Task: estimate the r2SCAN+rVV10 shifted to the HSE06 gap result for SmPmTl2Se4 in No. 10.
Answer: real part of the refractive index for E ∥ b at 589 nm 2.98, refractive index at 589 nm for light polarized along a 2.98 and refractive index at 589 nm normal to the ab plane 3.05

Q: What does r²SCAN give for lithium tantalate in No. 12?
A: The number of 5d electrons per tantalum atom in filled states is 2.3, the tantalum 5d band centre (filled states only, valence band top at zero) is -3.50 eV, the number of 2p electrons per oxygen atom in filled states is 5.0 and the oxygen 2p band centre (filled states only, valence band top at zero) is -2.11 eV.

Task: estimate the r2SCAN+U+rVV10 result for Sn2CrBaF8 in No. 2.
Answer: number of 5p electrons per barium atom in filled states 5.9, barium 5p band centre (filled states only, valence band top at zero) -11.73 eV, number of 3d electrons per chromium atom in filled states 4.3, chromium 3d band centre (filled states only, valence band top at zero) -1.19 eV, number of 5s electrons per tin atom in filled states 1.7 and tin 5s band centre (filled states only, valence band top at zero) -4.39 eV

Q: What does r2SCAN+rVV10 give for Sr3Li4Sb4 in No. 71?
A: The average QTAIM charge of Li is 0.86 e, the average QTAIM charge of Sr is 1.38 e and the average QTAIM charge of Sb is -1.89 e.